Computed values

ZnAl (Cm) was studied in DFT-PBEsol, where its energy of formation equals 0.02 eV per atom. NaV8O13 (P1) was studied in PBE+U, where its lattice constant a equals 6.528 Å, its lattice constant b equals 6.559 Å and its lattice constant c equals 6.562 Å.